With PBEsol on HSE06 geometries, we obtain for the vacancy-O pair (V_C–O_C) in cubic carbon (C) (Fd-3m, cubic) (charge +1, spin 1/2, about Cs symmetry, nucleus: C with 3 C at 1.49 to 1.51 Å, with the most spin, mean of 2 alike) (remark: may be spin-contaminated) an isotropic HFCC for ¹³C of 147 MHz, a ¹³C anisotropic hyperfine parameter b (A∥ = a + 2b) of 46.3 MHz and a Voronoi spin population of the atom of 0.433 electrons.
With r²SCAN on HSE06 geometries, we obtain for a Mg atom occupying a Si lattice site in 3C-silicon carbide (3C polytype, charge 0, spin 1, about C3v symmetry, nucleus: C with 4 Si at 1.88 to 1.89 Å, 2.92 Å from the atom with the most spin, mean of 3 alike) (remark: in a test radical the isotropic part was over 25% off the all-electron value) an isotropic HFCC for ¹³C of 4.75 MHz and a ¹³C anisotropic hyperfine parameter b (A∥ = a + 2b) of 2.24 MHz.